Simulation summary

WCuAl in Imma by PBEsol+SOC → calculated energy gap 0.0 eV
La2Ni2Au in Cmmm, -2.4% biaxial strain parallel to (001) by PBEsol → cell volume per atom 20 Å3/atom
Sc3MnPd4 in P4/mmm by MACE-MPA-0 (machine-learned potential) → enthalpy of formation -0.6 eV per atom
Ca4SbBr5 in C2/m, +3% uniaxial deformation along [010] by PBEsol → cell volume per atom 33 Å3/atom